Calculated properties

Calculations on Mo6PtAl [Pm-3] with GGA-PBEsol yield a lattice constant a of 4.942 Å.

Calculations on Cd substituting for Al in YAlO3 [R-3c] (12.5% Cd) with GGA-PBEsol yield a lattice constant a of 5.361 Å, a lattice constant c of 12.67 Å, a mean distance from the doped site to its 6 nearest neighbours of 2.141 Å and a change in volume per atom of 4.654 %.

With GGA-PBEsol, we obtain for substitutional Sn on the Bi site (Sn_Bi) in a sheet of Bi2Sb2S3Te3 (substituted fraction x = 1/4) a lattice constant a of 4.092 Å, a lattice constant b of 7.093 Å, a height between the outermost atoms of 7.206 Å, a mean distance from the doped site to its 6 nearest neighbours of 2.896 Å and a change in area per atom of -0.588 %.

With GGA-PBE, we obtain for monoclinic LuScSi2O7 [No. 5] a lattice constant a of 6.663 Å, a lattice constant b of 8.715 Å and a lattice constant c of 4.740 Å.